Computed values

HSE06 gives the (010) surface of ZrTiSiGe [Pm] (12.9 Å film) a work function of 3.68 eV. r2SCAN+D3(BJ)-ATM predicts that the (001) surface of CuPdBiSe3 [P212121] (20.0 Å film) has an electron affinity of 4.54 eV. r2SCAN predicts that MgAg2Cu [I-4m2] has a formation energy of -0.05 eV per atom. r2SCAN+D3(BJ)-ATM gives In(i)× in In5GaAl2As8 [Pm] (32-atom cell, from the pure elements) (remark: doubtful: it includes the strain energy of another functional's geometry) a formation energy of 2.38 eV. PBEsol gives a (010)-oriented slab of Sr3Al2Ge2 (about 7 Å thick, with In for the outermost Al) a mean distance to the nearest neighbour of 2.853 Å, a height between the outermost atoms of 5.722 Å and a distance from a replaced site to the nearest atom of the rest of the film of 2.594 Å. HSE06 predicts that S(P) in RaCd2P2 [P-3m1] (1 in 12) has a calculated widest gap near the Fermi level of 1.074 eV and a calculated gap between filled and empty levels of 0.000 eV. r2SCAN+D3(BJ) gives the (001) surface of AlSiP3 [Pnma] (9.1 Å film) an ionization potential of 5.36 eV. HSE06+D3(BJ) gives La2GeI2 [P-3m1] a calculated smallest direct gap of 0.763 eV and a hole mass (harmonic mean over directions) of 0.747 m_e. HSE06 predicts that a (101)-oriented slab of Rh5Zn (about 10 Å thick ({331} on the underlying cubic axes), with Pt for the outermost Rh) has a density of states within about 0.2 eV of the Fermi level of 0.709 states/eV per atom. PBEsol gives Au substituting for Ni in CoNi2Al4 [R-3m] (1 in 8) a density of states within about 0.4 eV of the Fermi level of 0.308 states/eV per atom. r2SCAN predicts that Na2MnH6 [Fm-3m] has a volume of 10.8 Å³ per atom. EAM (force field) predicts that Fe2CoPt2Ni [P4mm] (remark: without LO-TO splitting) has a highest zone-center phonon frequency of 292 cm⁻¹. r2SCAN gives V(Pt)× (site 2 of 3) in Pt5Pd3 [P4/mmm] (32-atom cell) a density of states within about 0.4 eV of the Fermi level of 1.446 states/eV per atom. HSE06 predicts that TaCoCuAl [P4mm] has a density of states within about 0.4 eV of the Fermi level of 0.410 states/eV per atom. r2SCAN+D3(BJ) gives Cr substituting for Re (next to 3 Re, 1 S, 3 Se and 2 Te) in Re2SSe2Te [P-1] (1 in 12) a net spin moment of the cell of 1 μB and a largest spin moment on one atom of 2.007 μB. PET-OMAD-S (machine-learned potential) predicts that Ti8NbWN10 [Cmmm] has an elastic Debye temperature of 725.5 K.